Calculated properties

* fragmentation of gaseous Ru(PF3)2 into Ru(PF3) and PF3⁻ upon electron capture: r²SCAN-D4//ωB97X-D3(BJ) (remark: not checked against measurements; a ground state's spin is unsure) E_th (thermochemical, 0 K) 2.04 eV
* the gas-phase ion-pair formation e⁻ + AlMe(NMe2) → AlMe⁺ + NMe2⁻ + e⁻: ωB97M-V//ωB97X-D3(BJ) (remark: not checked against measurements) E_th (thermochemical, 0 K) 9.48 eV
* gas-phase dissociative electron attachment e⁻ + Cu(hfac)(vtms) → Cu(vtms)⁻ (as loosely held pieces) + hfac, hfac: hexafluoroacetylacetonato, vtms: vinyltrimethylsilane: r²SCAN-D4//ωB97X-D3(BJ) (remark: not checked against measurements) E_th (thermochemical, 0 K) 4.54 eV
* gas-phase ion-pair formation e⁻ + Sc(SiMe3)Cl2 → Sc(SiMe3)Cl⁺ (rearranged) + Cl⁻ + e⁻: PBE0-D3(BJ)//ωB97X-D3(BJ) (remark: not checked against measurements) E_th (thermochemical, 0 K) 7.49 eV
* gas-phase ion-pair dissociation e⁻ + SiFClBr2 → SiFBr2⁺ + Cl⁻ + e⁻: PBE0-D3(BJ)//ωB97X-D3(BJ) (remark: not checked against measurements) E_th (thermochemical, 0 K) 9.05 eV
* gas-phase dissociative ionization e⁻ + OiPr → iPr + O⁺ + 2 e⁻, parent molecule: isopropoxyl radical: r²SCAN-D4//ωB97X-D3(BJ) (remark: not checked against measurements) E_th (thermochemical, 0 K) 17.60 eV
* the gas-phase dissociative electron attachment e⁻ + MoH2F4 → MoH2F3⁻ + F: r²SCAN-D4//ωB97X-D3(BJ) (remark: not checked against measurements) E_th (thermochemical, 0 K) 1.98 eV
* dissociation of an isolated LaF3 molecule into LaF2 and F⁻ upon capture of a free electron: r²SCAN-D4//ωB97X-D3(BJ) (remark: not checked against measurements) E_th (thermochemical, 0 K) 3.33 eV
* gas-phase dissociative electron attachment e⁻ + LaCl2(SMe) → LaCl(SMe)⁻ + Cl: PBE0-D3(BJ)//ωB97X-D3(BJ) (remark: not checked against measurements) E_th (thermochemical, 0 K) 4.32 eV
* the gas-phase dissociative ionization e⁻ + InCl3(OH2) → InCl2(OH2)⁺ + Cl + 2 e⁻: ωB97M-V//ωB97X-D3(BJ) (remark: not checked against measurements) E_th (thermochemical, 0 K) 11.10 eV
* the gas-phase dissociative electron attachment e⁻ + HfCl3(dmp) → HfCl2(dmp) + Cl⁻, dmp: 3-dimethylaminopropyl: r²SCAN-D4//ωB97X-D3(BJ) (remark: not checked against measurements) E_th (thermochemical, 0 K) 1.76 eV
* the gas-phase dissociative ionization e⁻ + GeMe2Br2 → GeMeBr2 + CH3⁺ + 2 e⁻: B2GP-PLYP-D3(BJ)//ωB97X-D3(BJ) (remark: not checked against measurements) E_th (thermochemical, 0 K) 13.04 eV
* reaction CH3CF3(g) + e⁻ → CF3⁺(g) + CH3(g) + 2e⁻, parent molecule: 1,1,1-trifluoroethane: CCSD(T)//ωB97X-D3(BJ) E_th (thermochemical, 0 K) 13.41 eV
* gas-phase dissociative electron attachment e⁻ + BCl2(OiPr) → BCl2⁻ + OiPr: B2GP-PLYP-D3(BJ)//ωB97X-D3(BJ) (remark: not checked against measurements) E_th (thermochemical, 0 K) 4.68 eV
* the gas-phase dissociative ionization e⁻ + YCl3(OMe2) → YCl3⁺ + Me2O + 2 e⁻: PBE0-D3(BJ)//ωB97X-D3(BJ) (remark: not checked against measurements) E_th (thermochemical, 0 K) 11.77 eV
* the gas-phase dissociative ionization e⁻ + BMe2(PH3) → BMe(PH3) + CH3⁺ + 2 e⁻: r²SCAN-D4//ωB97X-D3(BJ) (remark: not checked against measurements; a ground state's spin is unsure) E_th (thermochemical, 0 K) 13.75 eV
* gas-phase dissociative ionization e⁻ + SiH2(OEt) → SiH(OEt)⁺ + H + 2 e⁻: r²SCAN-D4//ωB97X-D3(BJ) (remark: not checked against measurements) E_th (thermochemical, 0 K) 10.57 eV
* gas-phase dissociative electron attachment e⁻ + AlMe2(PH3) → AlMe(PH3)⁻ + CH3: r²SCAN-D4//ωB97X-D3(BJ) (remark: not checked against measurements) E_th (thermochemical, 0 K) 1.94 eV
* reaction RuBr2(CO)(g) + e⁻ → RuBr2⁺(g) + CO(g) + 2e⁻: B2GP-PLYP-D3(BJ)//ωB97X-D3(BJ) (remark: not checked against measurements; a ground state's spin is unsure) E_th (thermochemical, 0 K) 10.72 eV
* the gas-phase dissociative ionization e⁻ + Mo(NtBu)(NH2)2 → Mo(NH2)2⁺ + NtBu + 2 e⁻: PBE0-D3(BJ)//ωB97X-D3(BJ) (remark: not checked against measurements; a ground state's spin is unsure) E_th (thermochemical, 0 K) 11.01 eV
* reaction Co(CO)2(NO)(N2)(g) + e⁻ → Co(CO)2(N2)⁺(g) + NO(g) + 2e⁻: r²SCAN-D4//ωB97X-D3(BJ) (remark: not checked against measurements) E_th (thermochemical, 0 K) 9.92 eV
* gas-phase dissociative electron attachment e⁻ + Mg(NH2)(NEtMe) → Mg(NEtMe) + NH2⁻: B2GP-PLYP-D3(BJ)//ωB97X-D3(BJ) (remark: not checked against measurements) E_th (thermochemical, 0 K) 2.91 eV
* electron-impact ion-pair formation from gas-phase Ga(CF3) giving Ga⁺ + CF3⁻: ωB97M-V//ωB97X-D3(BJ) (remark: not checked against measurements) E_th (thermochemical, 0 K) 6.92 eV
* gas-phase dissociative electron attachment e⁻ + InMe(NiPr2) → In(NiPr2)⁻ + CH3: B2GP-PLYP-D3(BJ)//ωB97X-D3(BJ) (remark: not checked against measurements) E_th (thermochemical, 0 K) 0.59 eV
* gas-phase dissociative electron attachment e⁻ + InMe(NMe3) → In(NMe3) + CH3⁻: PBE0-D3(BJ)//ωB97X-D3(BJ) (remark: not checked against measurements) E_th (thermochemical, 0 K) 2.27 eV
* e + RhF4 → F + RhF3+ + 2e (dissociative ionization, gas phase): CCSD(T)//ωB97X-D3(BJ) (remark: not checked against measurements; a ground state's spin is unsure) E_th (thermochemical, 0 K) 14.24 eV
* electron-attachment-induced fragmentation of an isolated Cu(OAc)2 molecule into isomerized Cu(OAc)⁻ and OAc: r²SCAN-D4//ωB97X-D3(BJ) (remark: not checked against measurements) E_th (thermochemical, 0 K) 2.46 eV
* gas-phase dissociative electron attachment e⁻ + Se(NHMe)2 → Se(NHMe) + NHMe⁻: CCSD(T)//ωB97X-D3(BJ) (remark: not checked against measurements) E_th (thermochemical, 0 K) 1.73 eV
* gas-phase dissociative ionization e⁻ + SiH3(OPh) → SiH2(OPh) + H⁺ + 2 e⁻: ωB97M-V//ωB97X-D3(BJ) (remark: not checked against measurements) E_th (thermochemical, 0 K) 17.41 eV
* the gas-phase dissociative ionization e⁻ + RhCp(C2Me2)(CO) → RhCp(C2Me2)⁺ + CO + 2 e⁻, C2Me2: 2-butyne: r²SCAN-D4//ωB97X-D3(BJ) (remark: not checked against measurements) E_th (thermochemical, 0 K) 8.34 eV
* gas-phase ionizing electron–C2H5Br collision yielding H + CH2BrCH2⁺ + 2e with the ion in a rearranged structure, parent molecule: bromoethane: CCSD(T)//ωB97X-D3(BJ) E_th (thermochemical, 0 K) 11.84 eV
* gas-phase dissociative ionization e⁻ + Ti(OMe) → Ti + OCH3⁺ (rearranged) + 2 e⁻: ωB97M-V//ωB97X-D3(BJ) (remark: not checked against measurements; a ground state's spin is unsure) E_th (thermochemical, 0 K) 10.97 eV